The 193Ir Mössbauer spectrum of tetragonal Ti5WIr4 in P4/mmm was studied in r²SCAN, where its mean isomer shift against Ir metal equals 1.34 mm/s.
The 193Ir Mössbauer spectrum of tetragonal LaIr3Ga4 in P4/mmm was studied in r²SCAN, where its mean isomer shift against Ir metal equals 1.17 mm/s.